First-principles data

[DFT-r2SCAN] Sn5Nb3Cs2Br (P-6m2, #187): ωp,mid/ωp,min = 13.2